Within DFT-PBEsol, In<sub>3</sub>GaP<sub>3</sub>As [R3m] ((0001) plane strained biaxially by +1%) is found to have a total energy per atom referenced to zero strain of 1.979 meV atom⁻¹ and a ⟨σ<sub>∥</sub>⟩ (tension positive) of 1.308 GPa.
A sheet of MoSeTe (+1.5% uniaxial strain in its plane, at right angles to a shortest lattice vector, other dimensions held) was studied in DFT-PBE, where its total energy per atom referenced to zero strain equals 2.065 meV atom⁻¹ and its uniaxial membrane stress (negative in compression) equals 1.362 N/m.
Within GFN1-xTB (tight binding), ordered Sn<sub>0.25</sub>Si<sub>0.25</sub>Ge<sub>0.5</sub> [R3m] (-3% biaxial strain in (0001), no Poisson relaxation) is found to have a total energy per atom referenced to zero strain of 23.71 meV atom⁻¹ and a ⟨σ<sub>∥</sub>⟩ (tension positive) of -5.235 GPa.
Within PBE+D3(BJ), ordered AlAs<sub>0.5</sub>Sb<sub>0.5</sub> [P-4m2] (uniaxially strained by +2% along [110]) is found to have a total energy per atom referenced to zero strain of 2.012 meV atom⁻¹ and an applied uniaxial stress (σ > 0 for tension) of 1.292 GPa.
Cs<sub>2</sub>InBiCl<sub>6</sub> [P4/mmm] (applied [110]–[001] shear of +3%) was studied in DFT-PBEsol, where its total energy per atom referenced to zero strain equals 0.225 meV atom⁻¹ and its τ equals 0.095 GPa.
Within DFT-PBEsol, SrSnO<sub>3</sub> (strontium stannate) [Imma] ((001) plane strained biaxially by -4.5%) is found to have a total energy per atom referenced to zero strain of 51.81 meV atom⁻¹ and a ⟨σ<sub>∥</sub>⟩ (tension positive) of -14.61 GPa.
Within PBE+D3(BJ), an ultrathin sheet of GaTe (gallium telluride) (uniaxially strained in-plane by +3%, normal to a shortest lattice vector) is found to have a total energy per atom referenced to zero strain of 5.525 meV atom⁻¹ and a uniaxial membrane stress (negative in compression) of 1.625 N/m.
In<sub>6</sub>AlP<sub>4</sub>As<sub>3</sub> [R3m] (uniaxially strained by -0.5% along [0001]) was studied in DFT-PBEsol, where its total energy per atom referenced to zero strain equals 0.214 meV atom⁻¹ and its applied uniaxial stress (σ > 0 for tension) equals -0.519 GPa.
delta2-molybdenum mononitride ((0001) plane strained biaxially by +1.5%) was studied in PET-OMat-S (machine-learned potential), where its total energy per atom referenced to zero strain equals 8.034 meV atom⁻¹ and its ⟨σ<sub>∥</sub>⟩ (tension positive) equals 8.333 GPa.
Sn4Ge7Si [P3m1] (+0.8% biaxial strain in the (0001) plane) was studied in DFT (LDA) (remark: doubtful), where its total energy per atom referenced to zero strain equals 1.274 meV atom⁻¹.
4H-silicon carbide ((11-20) plane strained biaxially by -0.8%) was studied in EDIP (force field), where its total energy per atom referenced to zero strain equals 2.031 meV atom⁻¹ and its ⟨σ<sub>∥</sub>⟩ (tension positive) equals -3.952 GPa.
Within PET-OMAD-S (machine-learned potential), 4H-silver (applied [0001]–[11-20] shear of +4.5%) is found to have a total energy per atom referenced to zero strain of 3.927 meV atom⁻¹ and a τ of 1.555 GPa.
Within DFT-PBEsol, NaMgAs [P4/nmm] (uniaxially strained by -1.5% along [100]) is found to have a total energy per atom referenced to zero strain of 1.379 meV atom⁻¹ and an applied uniaxial stress (σ > 0 for tension) of -1.145 GPa.
CoAgCu [P3m1] (-4.5% biaxial strain in the (0001) plane) was studied in EAM (force field), where its total energy per atom referenced to zero strain equals 46.15 meV atom⁻¹ and its ⟨σ<sub>∥</sub>⟩ (tension positive) equals -13.34 GPa.
Within MACE-MPA-0 (machine-learned potential), Co<sub>2</sub>Au<sub>2</sub>In<sub>3</sub>Al<sub>3</sub> [Pm] ((001) plane strained biaxially by -1.2%) is found to have a total energy per atom referenced to zero strain of 2.637 meV atom⁻¹ and a ⟨σ<sub>∥</sub>⟩ (tension positive) of -1.976 GPa.
Ba<sub>2</sub>PbSnO<sub>6</sub> [P4/mmm] ((001) plane strained biaxially by -0.5%) was studied in DFT-r2SCAN, where its total energy per atom referenced to zero strain equals 0.853 meV atom⁻¹ and its ⟨σ<sub>∥</sub>⟩ (tension positive) equals -1.500 GPa.
ScIn<sub>4</sub>GaN<sub>6</sub> [P3m1] (+1.5% biaxial strain in (0001), no Poisson relaxation) was studied in SevenNet-0 (machine-learned potential), where its total energy per atom referenced to zero strain equals 5.851 meV atom⁻¹ and its ⟨σ<sub>∥</sub>⟩ (tension positive) equals 4.003 GPa.
Lu<sub>2</sub>CdS<sub>4</sub> [Fd-3m] ((001) plane strained biaxially by +0.8%) was studied in DFT-r2SCAN, where its total energy per atom referenced to zero strain equals 0.628 meV atom⁻¹ and its ⟨σ<sub>∥</sub>⟩ (tension positive) equals 0.615 GPa.
Within DFT-PBE, Ga2AsSb [Pmm2] (-1.2% biaxial strain in the (100) plane) is found to have a total energy per atom referenced to zero strain of 2.929 meV atom⁻¹ and a ⟨σ<sub>∥</sub>⟩ (tension positive) of -1.411 GPa.
Within SevenNet-0 (machine-learned potential), In2GaAlO6 [R3] (+1.5% shear strain between [1-100] and [0001]) is found to have a total energy per atom referenced to zero strain of 0.445 meV atom⁻¹ and a τ of 0.856 GPa.
Within DFT-PBEsol, SrPbTi<sub>2</sub>O<sub>6</sub> [Fm-3m] ((001) plane strained biaxially by +2%) is found to have a total energy per atom referenced to zero strain of 9.845 meV atom⁻¹ and a ⟨σ<sub>∥</sub>⟩ (tension positive) of 6.669 GPa.
Within MACE-MPA-0+D3(BJ) (machine-learned potential), Ga3As2Sb [Imm2] (-2% biaxial strain in the (100) plane) is found to have a total energy per atom referenced to zero strain of 7.778 meV atom⁻¹ and a ⟨σ<sub>∥</sub>⟩ (tension positive) of -2.584 GPa.
Within SevenNet-l3i5 (machine-learned potential), Ti<sub>4</sub>Nb<sub>2</sub>C<sub>3</sub>N<sub>3</sub> [Pm] ((001) plane strained biaxially by -0.8%) is found to have a total energy per atom referenced to zero strain of 2.019 meV atom⁻¹ and a ⟨σ<sub>∥</sub>⟩ (tension positive) of -3.910 GPa.
AgAu<sub>2</sub> [Immm] ((001) plane strained biaxially by -1.5%) was studied in EAM (force field), where its total energy per atom referenced to zero strain equals 4.429 meV atom⁻¹ and its ⟨σ<sub>∥</sub>⟩ (tension positive) equals -2.807 GPa.